First-principles data

formula, space group, case, functional, min. optical phonon freq. at Γ (imag. as negative) [cm^-1]
Cs2AgGaCl6, No. 164, "uniaxial [0001] strain of +2.4%, laterally clamped", SevenNet-l3i5+D3(BJ) (machine-learned potential), 24.96
CdHgTe2, No. 156, at 2 GPa, PW91, 18.70
WTiCAl, R3m, -, PBE, 150.1
TlBiCr2O6, Pmm2, -, PET-OMat-S (machine-learned potential), 53.79